First-principles data

- HfZrN2 (space group P4/nmm), (001) biaxial strain, ε = -2%: SevenNet-0 (machine-learned potential) energy relative to the unstrained cell 13.10 meV/atom, mean in-plane stress, positive in tension -8.910 GPa
- NbWMo2 (space group Pm), +1.5% biaxial strain in the (001) plane: PET-OMAD-S (machine-learned potential) energy relative to the unstrained cell 7.258 meV/atom, mean in-plane stress, positive in tension 4.887 GPa